With r2SCAN+rVV10, we obtain for a freestanding (-111)-oriented monoclinic ZrO2 (P21/c) thin film with a thickness of 6 cation layers (after adsorption of 2 H2O per 44 Å² on each of the two surfaces) (remark: not checked against measurements) an average Bader charge on the cations of cation plane 1, counting inwards from the surface (mean of the two sides) of 2.67 e, an average Bader charge on the cations of cation plane 2, counting inwards from the surface (mean of the two sides) of 2.68 e and an average Bader charge on the cations of cation plane 3, counting inwards from the surface (mean of the two sides) of 2.68 e.